| Crystal | Symmetry | Functional | Volume per atom [Å^3/atom] |
|---|---|---|---|
| Al₂Pt₉W | P4/mmm | DFT (r2SCAN) | 15.0 |